Simulation summary

When H interstitial defect in amorphous SnO2 (S1 (156-atom structural model)) is calculated with HSE06 (relaxed in HSE06) (remark: a learned potential made the glass; the activation energy is too high, to judge by measurements on In-Ga-Zn oxides), the long-range migration barrier from the deepest site (charge +1) is 1.40 eV. When H_i in a-In-Ge-O (In:Ge = 5:1) (S5 (155-atom structural model)) is calculated with HISS (remark: a learned potential made the glass; the activation energy is too high, to judge by measurements on In-Ga-Zn oxides), the long-range migration barrier from the deepest site (charge +1) is 1.25 eV. When H interstitial defect in a-In-Ga-Sn-Zn-O (In:Ga:Sn:Zn = 2:1:1:2 at.) (S4 (145-atom structural model)) is calculated with HSE06 (relaxed in HSE06) (remark: a learned potential made the glass; the activation energy is too high, to judge by measurements on In-Ga-Zn oxides), the long-range migration barrier from the deepest site (charge +1) is 1.35 eV. We ran HSE06 (relaxed in HSE06) on H_i defect in amorphous In-Sn-Zn oxide, cation ratio In:Sn:Zn = 4:1:1 (sample-averaged value) (remark: a learned potential made the glass; the activation energy is too high, to judge by measurements on In-Ga-Zn oxides) and found that its long-range migration barrier from the deepest site (charge +1) is 1.35 eV. We ran HSE06 (relaxed in HSE06) on interstitial H in amorphous In2O3 (in cells of 150 atoms) (S2 (150-atom structural model)) (remark: a learned potential made the glass; the activation energy is too high, to judge by measurements on In-Ga-Zn oxides) and found that its long-range migration barrier from the deepest site (charge +1) is 1.43 eV. We ran HSE06 (relaxed in HSE06) on H_i in a-In-Sn-O (In:Sn = 9:1) (sample-averaged value) (remark: a learned potential made the glass; the activation energy is too high, to judge by measurements on In-Ga-Zn oxides) and found that its long-range migration barrier from the deepest site (charge +1) is 1.25 eV.